Calculated properties

[RPBE + harmonic transition-state theory on rescaled r2SCAN geometries and vibrations] IrSi (space group Pnma), oxygen diffusing interstitially, along [010], the fastest diffusion direction (remark: not checked against measurements; one hop wasn't confirmed by a DFT saddle, so a barrier may be higher; most of the impurity would be trapped at vacancies, so a measured diffusivity would be lower): log10 diffusivity (m²/s, T = 100 °C) = -10.2, log10 diffusivity (m²/s, T = 400 °C) = -8.8, log10 diffusivity (m²/s, T = 800 °C) = -8.1, diffusion Ea (local Arrhenius slope, 400 °C) = 0.24 eV, log10 of the diffusion pre-exponential factor D0 (m²/s) at 400 °C = -7.0
[PBEsol + harmonic transition-state theory on rescaled r2SCAN geometries and vibrations] added hydrogen atom in amorphous Ti60Ni40, average over simulation cells, without tunneling correction (remark: the same calculation in r2SCAN missed its lab check on diffusion barriers; for H in metallic glasses such barriers are mostly above the measured ones; a learned potential made the glass; may be off by several orders of magnitude): log₁₀[D(25 °C)/(m²/s)] = -16.4, log₁₀[D(100 °C)/(m²/s)] = -14.4, log₁₀[D(400 °C)/(m²/s)] = -10.8
[PBEsol + harmonic transition-state theory on rescaled r2SCAN geometries and vibrations] Zr (space group P63/mmc), hydrogen diffusing interstitially, near-isotropic, value for the fastest direction, excluding tunneling (remark: the same calculation in r2SCAN missed its lab check on activation energies): log10 diffusivity (m²/s, T = 100 °C) = -12.5, log10 diffusivity (m²/s, T = 400 °C) = -9.7, log10 diffusivity (m²/s, T = 800 °C) = -8.4, diffusion Ea (local Arrhenius slope, 400 °C) = 0.47 eV, log10 of the diffusion pre-exponential factor D0 (m²/s) at 400 °C = -6.1
[r2SCAN + harmonic transition-state theory] added oxygen atom in amorphous WSi2, average over simulation cells, without tunneling correction (remark: not checked against measurements; the glass itself settled at a site, which makes this unsure; for H in metallic glasses such barriers are mostly above the measured ones; a learned potential made the glass; may be off by several orders of magnitude): log₁₀[D(25 °C)/(m²/s)] = -48.5, log₁₀[D(100 °C)/(m²/s)] = -40.1, log₁₀[D(400 °C)/(m²/s)] = -25.2
[r2SCAN + harmonic transition-state theory] Pd2Si (space group P-62m), hydrogen diffusing interstitially, tunnelling ignored, direction of most rapid transport, along the (001) planes (remark: not checked against measurements): log10 diffusivity (m²/s, T = 100 °C) = -9.4, log10 diffusivity (m²/s, T = 400 °C) = -8.3, log10 diffusivity (m²/s, T = 800 °C) = -7.8, diffusion Ea (local Arrhenius slope, 400 °C) = 0.17 eV, log10 of the diffusion pre-exponential factor D0 (m²/s) at 400 °C = -7.0
[RPBE + harmonic transition-state theory on rescaled r2SCAN geometries and vibrations] W (space group Im-3m), N migration by the interstitial mechanism (remark: the same calculation in r2SCAN missed its lab check on diffusivities): log10 diffusivity (m²/s, T = 100 °C) = -16.6, log10 diffusivity (m²/s, T = 400 °C) = -12.3, log10 diffusivity (m²/s, T = 800 °C) = -10.3, diffusion Ea (local Arrhenius slope, 400 °C) = 0.72 eV, log10 of the diffusion pre-exponential factor D0 (m²/s) at 400 °C = -6.9
[PBEsol + harmonic transition-state theory on rescaled r2SCAN geometries and vibrations] TiAl3 (space group I4/mmm), hydrogen diffusing interstitially, ∥ [001], direction of lowest diffusivity, no quantum tunneling (remark: not checked against measurements): log10 diffusivity (m²/s, T = 100 °C) = -18.2, log10 diffusivity (m²/s, T = 400 °C) = -12.4, log10 diffusivity (m²/s, T = 800 °C) = -9.8, diffusion Ea (local Arrhenius slope, 400 °C) = 0.96 eV, log10 of the diffusion pre-exponential factor D0 (m²/s) at 400 °C = -5.2
[RPBE + harmonic transition-state theory on rescaled r2SCAN geometries and vibrations] added oxygen atom in amorphous Ru72B28, average over simulation cells, without tunneling correction (remark: not checked against measurements; leaves out a cell with no converged saddle; for H in metallic glasses such barriers are mostly above the measured ones; a learned potential made the glass; may be off by several orders of magnitude): log₁₀[D(25 °C)/(m²/s)] = -31.1, log₁₀[D(100 °C)/(m²/s)] = -26.3, log₁₀[D(400 °C)/(m²/s)] = -17.6